crystal	symmetry	method	remark	lowest optical phonon at the zone centre (negative if imaginary) [cm⁻¹]
Mg4Hf4Cu3AgCd4	P-43m	PET-MAD-S 1.6 (machine-learned potential)	-	51.66
In4BN2As3	R3m	PET-OMAD-S (machine-learned potential)	-	24.71
TiCoCuAl	F-43m	PET-OMat-S (machine-learned potential)	-	125.0
Pt6In8Si	R-3	PET-MAD-S 1.6 (machine-learned potential)	-	54.03
Nb3Co3GeSi2	P-6	PET-OMat-S (machine-learned potential)	-	84.87
C20H16Cl4Cu4P4	P-1	rVV10	-	27.95
La5As3	P6_3/mcm	SevenNet-0 (machine-learned potential)	doubtful: it relaxed to a cell whose proportions differ from the given one's by over 8%	-27.88
NbTi6Mo	P4/mmm	SevenNet-l3i5 (machine-learned potential)	-	85.21
C18H10Te4	P-1	r2SCAN+D3(BJ)	-	29.58
Hf2IrSi2	P4/mbm	DFT (PBEsol)	-	88.83
Na2GaBO4	I-4	SevenNet-l3i5 (machine-learned potential)	-	121.5
CrMnCo4Al2	P4/mmm	r2SCAN meta-GGA	-	173.4